According to a mean-field microkinetic model on r2SCAN+rVV10//rev-vdW-DF2 (worse than guessing on published processes), thermal three-pulse ALD of Rh on Rh(211): Rh(MeCp)(chd) first, O<sub>3</sub> second, H<sub>2</sub> third (doses: 10 Pa for 2 s then 100 Pa for 10 s then 100 Pa for 10 s, with 5 s purges, chd: 1,3-cyclohexadiene) (remark: this model missed its lab check; every site acts as a step edge in the model; the precursor already loosens a ligand as it lands; the model has no sink for the precursor's carbon, so any that stays limits growth; the slab's lower magnetic state isn't used; the window has gaps) has a bottom of the ALD process temperature window, scan of 50–400 °C of 100 °C.
According to LAK on r2SCAN geometries, an O atom (bonded to 3 Ga at 1.86 to 1.88 Å) (the lower in coupling of 2 such) in a-InGaZnO (In:Ga:Zn = 1:4:1) (pristine, quenched model 4) (remark: such values missed their lab check; a learned potential made the glass) has a C_Q(¹⁷O) of 4.51 MHz.
According to GGA-PBEsol, layered hexagonal (held flat) GaN with Mg on 4.17% of the cation sites and Ta on 2.08% of the cation sites (stress-free, one quasi-random Ga45Mg2TaN48 cell) (remark: not checked against measurements) has an energy difference from the wurtzite phase, E − E<sub>wurtzite</sub> of 411.5 meV per formula unit.
According to r2SCAN on HSE06 geometries, the (F<sub>i</sub>–Mn<sub>Ga</sub>) defect complex in hexagonal gallium nitride (charge +1, spin 1, about Cs symmetry, nucleus: Ga with 4 N at 1.93 to 2.02 Å, 3.23 Å from the atom with the most spin) (remark: may be spin-contaminated; the isotropic part lacks core polarization; in a test radical the isotropic part was over 25% off the all-electron value) has an isotropic hyperfine parameter a(⁶⁹Ga) of 31.8 MHz and a ⁶⁹Ga anisotropic hyperfine parameter b (A∥ = a + 2b) of 2.42 MHz.
According to r2SCAN+rVV10, a supported Co4 cluster on SiO<sub>2</sub>(101) in the α-cristobalite phase (NH<sub>2</sub> density 4.9 nm⁻²) (lowest-energy 3D or upright configuration) (remark: may include a change of the surface itself; the surface is metastable, as it has a lower form) has a smallest Co-Co separation within the cluster of 2.20 Å, a d<sub>min</sub> to surface N of 2.02 Å, a net Bader charge of the cluster of -0.04 e, a net spin magnetization of the cluster by Hirshfeld partitioning of 7.9 μB and an adhesion energy of the cluster to the support, without cluster relaxation energy (positive = attractive) of 2.57 eV.
At the r2SCAN ΔSCF on r2SCAN+rVV10 geometries level, an F atom (bonded to C; one of 2 alike) of intact adsorbed CF3 on clean TiN(100) surface (surface concentration Γ = 0.86 nm⁻²) (remark: its lab check passed, but had no case like this; the hole is probably overscreened in this small cell) shows a F 1s BE (vs. E<sub>F</sub>, one-point calibration to experiment) of 687.51 eV.
At the optB86b-vdW level, CdCl<sub>2</sub> on SnSe<sub>2</sub> (antiparallel heterobilayer, AbC BaC stacking) (stacking written from the bottom layer up, anion sites capitalized, lattice mismatch fully accommodated by strain) (remark: not checked against measurements; sensitive to the choice of valence shells) shows a total energy minus that of the AbC AcB-stacked structure of 0.56 meV per unit cell and an interlayer separation measured between the facing planes of atoms of 3.070 Å.
According to rev-vdW-DF2, the HfNI<sub>3</sub> adsorbate on the Hf/N-terminated HfN(100) facet (remark: this method missed its lab check) has a formation energy referenced to solid Hf and gas-phase HI, NH<sub>3</sub> and H<sub>2</sub> of -8.30 eV.
According to r2SCAN on HSE06 geometries, Al on Hf's site next to Lu on Hf's site in monoclinic HfO2 (P21/c) (charge -1, spin 1/2, about C1 symmetry, nucleus: Hf with 7 O at 2.07 to 2.21 Å, 3.17 Å from the atom with the most spin) (remark: this charge is never the stable one; the isotropic part lacks core polarization) has a ¹⁷⁷Hf Fermi contact hyperfine interaction of -8.83 MHz and a ¹⁷⁷Hf anisotropic hyperfine parameter b (A∥ = a + 2b) of -0.39 MHz.
At the r²SCAN level, an In atom (bonded to 7 O; 3.78 Å from the defect) at an O vacancy (charge 0; the missing O was bonded to 3 In and 1 Zn; nearest metals In at 2.1 Å, Zn at 2.1 Å, In at 2.1 Å, In at 2.4 Å and In at 3.8 Å) in amorphous indium-zinc oxide (5:1 In:Zn) (remark: not checked against measurements; a learned potential made the glass; it may ionize in a larger cell; with the core hole its sign may differ) shows an initial-state chemical shift of the In 1s binding energy from its mean in the defect-free film of 0.25 eV and an In 1s binding energy shift without final-state effects, relative to the same atom in the absence of the defect of 0.00 eV.
According to HSE06, O interstitial near the amorphous HfO<sub>2</sub>/amorphous InGaZn<sub>4</sub>O<sub>7</sub> interface (0.3 Å from interface 2 on the amorphous HfO<sub>2</sub> side, 1 O neighbours at q = +2, 1 Hf, 1 In and 1 Zn neighbours at q = -2) (remark: one site in one model; its depth differs with its charge) has a spin-only total magnetic moment of the supercell, charge state +2 of 2 μB, a d(O–O), shortest bond of the O atom, q = +2 of 1.194 Å, an IAO charge of the O atom, charge state +2 of 0.03 e and a max. Hirshfeld spin per atom (O, q = +2) of 0.95 μB.
At the r2SCAN ΔSCF on r2SCAN+rVV10 geometries level, a Cl atom (bonded to Ti) of intact adsorbed TiCl4 on clean monoclinic ZrO<sub>2</sub>(-111) slab (surface concentration Γ = 0.75 nm⁻²) (remark: its lab check passed, but had no case like this) shows a Cl 2p3/2 core ionization energy (relative to the vacuum level of the surface with no adsorbate, calibrated using one experimental peak) of 204.16 eV.
According to ωB97M-V//ωB97X-D3(BJ), gaseous Mg(EtCp)F (name: (ethylcyclopentadienyl)fluoromagnesium) (remark: not checked against measurements) has a vertical ionization energy of 8.75 eV, an adiabatic IP of 8.34 eV, an electron affinity E(optimized neutral) − E(optimized anion) of 0.10 eV and an E(neutral) − E(anion) at the anion's equilibrium geometry of 0.81 eV.
According to r²SCAN, the (Ti<sub>Hf</sub>–Ga<sub>Hf</sub>) defect complex in HZO (HfZrO<sub>4</sub>) (Pc) (polar orthorhombic phase, alternating Hf/Zr (001) layers, charge state -1) (remark: such values missed their lab check) has an initial-state ΔBE(O 1s) vs. defect-free crystal (single atom at r = 1.0 Å from defect center) of 0.12 eV, an initial-state ΔBE(O 1s) vs. defect-free crystal (single atom at r = 1.9 Å from defect center) of -0.07 eV, an initial-state ΔBE(O 1s) vs. defect-free crystal (single atom at r = 2.4 Å from defect center) of -0.04 eV, an initial-state O 1s BE shift vs. pristine bulk (one atom at 2.5 Å from the defect center, lower-valued of 2 distinct environments there) of -0.12 eV, an initial-state O 1s core-level binding energy shift relative to the pristine crystal for an atom 2.5 Å from the defect center (higher value of 2 inequivalent site types at that distance) of 0.04 eV and an initial-state O 1s BE shift vs. pristine bulk (one atom at 2.8 Å from the defect center, lower-valued of 2 distinct environments there) of -0.40 eV.
According to RPBE//rev-vdW-DF2, CoH(PF<sub>3</sub>)<sub>4</sub> on Co/Si-terminated CoSi(100) in the presence of preadsorbed chlorine (6.4 × 10¹⁴ atoms/cm²) (in-plane cell area 1.56 nm²) (remark: the same calculation in rev-vdW-DF2 missed its lab check on clean surfaces) has a ΔE<sub>ads</sub> (negative for stable adsorption) of 0.34 eV and a ΔE<sub>ads</sub> relative to the clean surface (positive = weaker adsorption) of -0.24 eV.
At the harmonic transition-state theory on r2SCAN+rVV10//rev-vdW-DF2 level, the reaction Ir(MeCp)(chd)* → Ir(cyclo[CH2CHCHCHCHCH])(MeCp)* + H* on Ir(211) precovered with 1.6 (MeCp) per nm² (1.82 nm² cell, chd: 1,3-cyclohexadiene) (remark: the same calculation in rev-vdW-DF2 missed its lab check on clean surfaces' barriers; an adsorbate's ring lies on the surface, and has nearly left its metal; may be too fast, as any rise to the separated fragments isn't counted) shows a log10 k<sub>fwd</sub> (s⁻¹) at 200 °C of 5.1, a log10 k<sub>fwd</sub> (s⁻¹) at 300 °C of 6.5 and a log10 k<sub>fwd</sub> (s⁻¹) at 400 °C of 7.4.
According to r²SCAN, Ga_Al point defect close to the interface of amorphous Al<sub>2</sub>O<sub>3</sub> on amorphous InGa<sub>3</sub>Zn<sub>2</sub>O<sub>8</sub> (4-coordinated site (all O) in amorphous Al<sub>2</sub>O<sub>3</sub>, 2.0 Å away from interface 2) (remark: one site in one model; shallow levels aren't counted) has a stable charge state at the VBM of amorphous InGa<sub>3</sub>Zn<sub>2</sub>O<sub>8</sub> of 1 e and a stable charge q with the Fermi energy at the amorphous InGa<sub>3</sub>Zn<sub>2</sub>O<sub>8</sub> conduction-band edge of 0.00 e.
According to HSE06, the (Mg<sub>Si</sub>–B<sub>C</sub>) defect complex in 4H-silicon carbide (P6<sub>3</sub>mc) (C k site and Si k site, total magnetization 0 μB at defect charge -1 and 1 μB at -2, relaxed to a metastable local minimum at charge -1) has a configuration-coordinate difference ΔQ between the q = -1 and q = -2 equilibrium geometries of 0.82 amu^½ Å and a largest atomic displacement between the -1 and -2 charge states of 0.13 Å.
According to PBEsol at r2SCAN's lattice, Ca on Y's site next to Si on Y's site in cubic Y2O3 (Ia-3) (charge 0, C1 symmetry) has a ⟨d(Si–O)⟩ over 4 O neighbors of the defect Si of 1.699 Å.
At the r²SCAN level, interstitial C near the interface of amorphous SiO2 on amorphous InGaZnO4 (1.4 Å into the amorphous InGaZnO4 from interface 2, bonded to 1 Ga + 2 O at charge +2, bonded to 2 O + 1 Zn at charge 0) (remark: one site in one model; a metastable level in HSE06; the glass itself may hold the carrier; includes a wider rearrangement of the stack; the defect moves or rebonds away from this site; not converged with the cell's size; the same calculation in HSE06 missed its lab check) shows an E(+1/0) − E<sub>V</sub>, with E<sub>V</sub> of amorphous InGaZnO<sub>4</sub> of 0.52 eV.
According to ωB97M-V/SMD//B3LYP-D4, the aqueous cleavage of the Si-Br bond of Si(SiH3)3-Br (a cluster model of silicon after a halogen's etch) by OH⁻ (2 further explicit waters, etchant at 1 mol/L, direct path with no adduct) (remark: this method missed its lab check; no saddle was found, so a constrained structure stands in for it) has an electronic energy of the transition state relative to the separated reactants (Si-O forms and Si-Br breaks) of -26.8 kJ/mol.
At the r²SCAN level, a Ga atom (bonded to 5 O; 3.46 Å from the defect) at an O vacancy holding one H (charge -1; as H on metal; the missing O was bonded to 3 Ga; nearest metals Ga at 1.8 Å, Ga at 1.8 Å, Ga at 2.5 Å, Ga at 3.4 Å and Ga at 3.7 Å) in amorphous gallium-zinc oxide (5:1 Ga:Zn) (remark: such values missed their lab check; a learned potential made the glass; metals trap two of the electrons) shows a NQCC C_Q for Ga-71 of -12.1 MHz and an asymmetry η<sub>Q</sub> of the quadrupole coupling tensor of 0.65.
According to HSE06 on r2SCAN+rVV10 geometries, ZB AlN containing 25% beryllium and 25% silicon (cation basis) (relaxed lattice parameters and positions (zero stress), one Al<sub>24</sub>Be<sub>12</sub>Si<sub>12</sub>N<sub>48</sub> SQS, no configurational averaging) (remark: this method missed its lab check) has a calculated energy band gap (counting any defect levels) of 3.8 eV.
At the ωB97M-V//ωB97X-D3(BJ) level, the gas-phase protolysis Ta((CH3)3CN)(N(CH3)2)3 + CH3CH(CH3)OH → Ta(CH3CH(CH3)O)((CH3)3CN)(N(CH3)2)2 + HN(CH3)2 (remark: this method missed its lab check on transition metals' reaction enthalpies) shows an enthalpy of reaction at 298 K of -65.5 kJ mol⁻¹, a Δ<sub>r</sub>G(100 °C, 1 bar) of -65.6 kJ mol⁻¹, a Δ<sub>r</sub>G(200 °C, 1 bar) of -64.8 kJ mol⁻¹, a Δ<sub>r</sub>G(300 °C, 1 bar) of -63.8 kJ mol⁻¹ and a Δ<sub>r</sub>G(400 °C, 1 bar) of -62.7 kJ mol⁻¹.
According to binary-encounter-Bethe (BEB) theory on Hartree-Fock orbitals with an ωB97M-V threshold, gaseous [AlMe2(OiPr)]2 (name: isopropoxodimethylaluminium dimer) (remark: this method missed its lab check) has a total electron ionization (EI) cross-section maximum of 35.0 Å².
According to r²SCAN, a Ga atom (bonded to 5 O; to 6 O without the defect; 2.95 Å from the defect) at interstitial H (charge -1; as a hydroxyl; nearest metals Ga at 2.3 Å, Ga at 2.5 Å, Ga at 2.7 Å, Ga at 2.8 Å and Ga at 3.0 Å) in Ga<sub>2</sub>O<sub>3</sub> in the amorphous phase (remark: not checked against measurements; a learned potential made the glass; metals trap two of the electrons; includes a lasting rearrangement of the glass; without the cell's charged background, about 0.2 eV higher per unit of positive charge; with the core hole its sign may differ) has an initial-state chemical shift of the Ga 1s binding energy from its mean in the defect-free film of 0.01 eV and a Ga 1s binding energy shift without final-state effects, relative to the same atom in the absence of the defect of 0.19 eV.
According to optB88-vdW on rev-vdW-DF2 geometries, an ordered monolayer of the carboxylic acid C7H5F9O2 (R-COOH → RCOO* + H*, R = 1H,1H,2H,2H-perfluorohexyl, H* on a surface anion) on wurtzite ZnO, clean (10-10) surface (2.39 molecules per square nanometre, with 2 in the computational cell) (remark: not checked against measurements) has a SAM formation energy per molecule vs the unfunctionalized surface and gas-phase precursor (negative if exothermic) of -3.14 eV.
At the r²SCAN level, Bi_As substitutional defect at a 90° Shockley partial with As core in gallium arsenide (GaAs) (F-43m) (Burgers vector 1/6⟨112⟩, line along ⟨110⟩, glide plane (111), core structure: glide set, with the double-period reconstruction, one defect per 16.0 Å of line) shows a distance between Bi and its closest neighboring atom at the core, charge 0 of 2.65 Å, a q_Löwdin(Bi) at the dislocation core, defect charge q = 0 of 0.33 e, a separation between the most favourable binding site and the centre of the dislocation core in charge state 0 of 0.6 Å and an excess Voronoi volume, in the undecorated dislocation core, of the lowest-energy site for defect charge 0 of 2.9 %.
According to r2SCAN ΔSCF on r2SCAN+rVV10 geometries, a surface N atom (bonded to 3 Al, and to Si of the adsorbate; 0.2 Å above the adsorbate-free surface's top heavy atom; one of 2 alike) beside reacted Si2Cl6 (split into Cl4Si2 (on Al and N) and 2 × Cl (on Al)) on clean AlN(10-10) surface (surface concentration Γ = 1.08 nm⁻²) (remark: its lab check passed, but had no case like this; other products may be lower) has a N 1s core ionization energy (relative to the vacuum level of the surface with no adsorbate, calibrated using one experimental peak) of 402.71 eV, a XPS chemical shift of N 1s from the substrate component of 1.61 eV, an initial-state part of BE(N 1s) − BE(substrate N 1s) of 1.55 eV and a ΔBE_final(N 1s) vs. substrate peak of 0.06 eV.
At the HSE06 level, V_Ga near the interface of Si<sub>3</sub>N<sub>4</sub> on the polar faces of Al<sub>0.25</sub>Ga<sub>0.75</sub>N (IF 1, metal-face (0001) Al<sub>0.25</sub>Ga<sub>0.75</sub>N against Si<sub>3</sub>N<sub>4</sub>, depth 3.2 Å in Al<sub>0.25</sub>Ga<sub>0.75</sub>N, NN: 4 N) (remark: one site in one model) shows a spin-only total magnetic moment of the supercell, charge state -1 of 2 μB, a minimum N–N distance across the vacancy (q = -1) of 3.46 Å and a max. Hirshfeld spin per atom (N, q = -1) of 0.74 μB.
At the HSE06 level, the (V<sub>O</sub>–Ga<sub>Al</sub>) defect complex in θ-alumina (C2/m) (charge +1, spin 1/2, on the Al site with 4 O at a mean 1.77 Å and the O site with 3 Al at a mean 1.83 Å, about Cs symmetry, nucleus: O with 3 Al at 1.75 to 1.89 Å, 3.12 Å from the atom with the most spin, mean of 2 alike) (remark: this charge is never the stable one) shows a N<sub>p</sub>↑ − N<sub>p</sub>↓ in the atom's PAW sphere of 0.012 electrons.
According to r2SCAN molecular dynamics, the recoil ejection of SiH from the surface of hydrogen-terminated silicon (100) in the 2×1 reconstruction (one H at each end of every dimer) (kick 50° from the outward normal at a random open azimuth to the group SiH as a whole, which has 3 Si-Si bonds to the surface and whose Si lies 1.39 Å below the highest atom, 1.18 nm² cell at 0 K, one trajectory after a recoil of 10.14 eV, the departing fragment being the kicked atoms with any ligands that hung on them, less any that have broken away) has a total on-site magnetic moment of the departing fragment's atoms at 155.13 fs of 0.03 μB and a total on-site magnetic moment of the departing fragment's atoms at 259.48 fs of 0.00 μB.